formula & space group & system & method & remark & γ$_{surf}$ [J/m^2] \\
\hline
CaNiO$_{3}$ & R-3c & (11-20) facet, 10.6 Å thick film & hybrid DFT (HSE06) & doubtful: it includes the strain energy of another functional's geometry & 0.97 \\
Cs$_{2}$PdSb$_{2}$ & Cmcm & (010) facet, 22.6 Å thick film & DFT (LDA) & doubtful: it includes the strain energy of another functional's geometry & 0.19 \\
MgZnO$_{2}$ & Pmc2$_{1}$ & (010) facet, 11.2 Å thick film & WC & doubtful: it includes the strain energy of another functional's geometry & 1.44 \\
BaMg$_{2}$ & P6$_{3}$/mmc & (10-10) facet, 11.3 Å thick film & PET-MAD-S 1.6 (machine-learned potential) & - & 0.47 \\